Computed values

Na4LiI5 [R-3m] (+2% biaxial strain in the (11-20) plane) was studied in HSE06, where its theoretical electronic band gap equals 4.56 eV.
Within HSE06, Ni3Co6NbTi2 [R3m] (+1% biaxial strain in the (11-20) plane) is found to have a theoretical electronic band gap of 0.00 eV.
Within HSE06, ordered AgCl0.5I0.5 [P3m1] (+1.5% uniaxial strain along [11-20], other dimensions held) is found to have a theoretical electronic band gap of 1.67 eV.
Ni2IrPtCu2Al2 [P-4m2] was studied in HSE06, where its theoretical electronic band gap equals 0.00 eV.